Simulation summary

formula, symmetry, system, theory, remark, result
Sr3SnTe4, Pmm2, -1% uniaxial strain along [001], HSE06, -, calculated lowest direct band-gap energy E_dir 1.274 eV; elastic strain energy 0.486 meV atom⁻¹; uniaxial stress (tension positive) -0.408 GPa
O₂Se₂Sr₂Zr, I4/mmm, -, LDA, -, K_0 88 GPa
AuF₆Rb, R3̄, -, MGGAC, -, calculated electronic band gap 3.2 eV
InNbO₄, P2/c, "+1.5% uniaxial strain along [010], other dimensions held", PBEsol, -, median photon energy hν for optical transitions 6.458 eV; elastic strain energy 1.706 meV atom⁻¹; uniaxial stress (tension positive) 3.497 GPa
PbCdSTe, R3m, -, PET-MAD-S 1.6 (machine-learned potential), -, average volume per atom 27 A^3/atom
MgPbSeTe, Pmn2₁, -, r2SCAN, -, enthalpy of formation -0.9 eV per atom
HfPtGe, Pnma, +1.5% biaxial strain in the (010) plane, r2SCAN, -, d_max from Hf to its first coordination shell 3.531 Å; out-of-plane strain normal to (010) -1.476 %
Co₃GePdSi₃, R3, at 5 GPa, HSE06, -, calculated electronic band gap 0.0 eV
CH₇Ga₃O, P1̄, at 1.5 GPa, rVV10, -, calculated electronic band gap 2.3 eV
C₁₄H₂₄N₂NiO₁₅P₄, C2/c, at 4 GPa, rVV10, -, length of lattice vector a 18.51 Å; b-axis lattice constant 17.23 Å; c lattice constant 6.795 Å; ρ 2.136 g/cm³; mean distance to the closest neighbouring atom 1.179 Å; shortest O–neighbor distance in the first coordination shell 0.995 Å
Sn6S2OTe3, C2/m, -, r2SCAN, -, average volume per atom 26 A^3/atom
rhombohedral BiAlO3, R3c, +1.2% uniaxial strain along [11-20], r2SCAN, doubtful, orientationally averaged effective hole mass (harmonic average) 1.780 m0
pyrophyllite dehydroxylate (Al₂O₁₁Si₄), -, -, r2SCAN+D3(BJ), -, calculated electronic band gap 4.9 eV
ordered W₀.₅Mo₀.₅S₀.₅SeTe₀.₅, P3m1, -2% biaxial strain in the (0001) plane, r2SCAN+D3(BJ), doubtful: the gap is so narrow that the bands may be crossed or inverted, calculated lowest direct band-gap energy E_dir 0.372 eV
Sc2Pd2Pb, P4/mbm, -, PBEsol, doubtful, density of states within about 0.2 eV of the Fermi energy 0.515 states/eV per atom
ordered Mg₀.₂₅Hg₀.₇₅S₀.₅Se₀.₅, R3m, -, PBEsol+D3(BJ), -, K_0 60 GPa
double perovskite Ba₂O₆UZn, -, -, optB86b-vdW, doubtful, orientationally averaged effective hole mass (harmonic average) 1.395 m0
Al₅B₂P₇, R3m, -, r2SCAN, -, average volume per atom 18 A^3/atom
P₁₄SnZn, Pnma, +1.5% uniaxial strain along [010], PBEsol, without LO-TO splitting, top zone-centre optical mode 463 1/cm
Rh₃Te₂, R32, -, PBEsol, -, enthalpy of formation -0.2 eV per atom
ordered Ag₂Te₀.₅S₂.₅, I4/m, at 5 GPa, r2SCAN, -, average volume per atom 18 A^3/atom
Cl₄HNa₅, I4/mmm, -, r2SCAN, -, average volume per atom 21 A^3/atom
FeO₆Sr₂Ta, P4/mmm, "+3% biaxial strain in the (001) plane, other dimensions held", HSE06, -, highest spin magnetic moment among all atomic sites 4.257 Bohr magnetons
C₂₂H₁₈B₂, P2₁/c, -, HSE06+D3, -, length of lattice vector a 4.021 Å; b-axis lattice constant 10.22 Å; c lattice constant 19.04 Å; ρ 1.291 g/cm³; mean distance to the closest neighbouring atom 1.167 Å; conventional unit-cell parameter β 91.85 deg
CdPbSe₂, P3m1, at 4 GPa, r2SCAN, -, electron effective mass m* 0.75 m0
Br₆GeMn₂, P3̄1m, P-31m order with 33% unlike pairs, r2SCAN+rVV10, -, highest spin magnetic moment among all atomic sites 4.525 Bohr magnetons; total energy with respect to the P3̄1m configuration with 67% unlike-atom pairs 2.048 meV atom⁻¹
CdO₄Sc₂, Fd3̄m, at 4 GPa, HSE06, doubtful, orientationally averaged effective hole mass (harmonic average) 0.931 m0
ordered Mg₀.₅Cd₀.₅Te, Amm2, -, HSE06, -, K_0 21 GPa
AgAu₂Pd₇Sn₂, Cm, -, HSE06, doubtful: it includes the strain energy of another functional's geometry, enthalpy of formation -0.4 eV per atom
AsITe, C2/m, -, GW (G0W0 from PBE), -, calculated lowest direct band-gap energy E_dir 1.356 eV
Sr2ZrPbO6, P21/c, -, HSE06, -, calculated lowest direct band-gap energy E_dir 4.027 eV
C₂NbSiTi₃, Cmcm, -, HSE06, -, density of states within about 0.4 eV of the Fermi energy 0.287 states/eV per atom